## Al (aluminium) (Fm-3m, cubic), osmium on an aluminum site at a coherent twin boundary (CTB) on (111)
r²SCAN (VASP) results
remark: not checked against measurements; the reference site may not be converged
segregation energy at the site closest to the fault plane (negative = bound): -0.004 eV
segregation energy at the lowest-energy site near the fault (negative = bound): -0.016 eV

## O in place of one Ti atom 2.2 Å below the TiN(100) surface, O displaced from the lattice site after relaxation
BEEF-vdW on rescaled rev-vdW-DF2 geometries results
remark: the same calculation in rev-vdW-DF2 missed its lab check on pure metals; run without spin, though it may be magnetic; reference state: run without spin, though it may be magnetic
E_segr from a like site at 4.2 Å depth to this site (negative if exothermic): -1.36 eV

## Cu (copper) (Fm-3m, cubic), Mn_Cu at the (111) intrinsic stacking fault
PBEsol on r²SCAN geometries results
remark: not checked against measurements
segregation energy at the site closest to the fault plane (negative = bound): 0.003 eV

## IrAl (Pm-3m, cubic), substitutional Ni on the Al sublattice at an anti-phase boundary on (110), 1/2[1-11] shift, after a sideways translation away from the ideal geometry
PBEsol on r²SCAN geometries results
remark: not checked against measurements; the reference site may not be converged; this method finds another magnetic state
segregation energy at the site closest to the fault plane (negative = bound): 0.535 eV
segregation energy at the lowest-energy site near the fault (negative = bound): 0.328 eV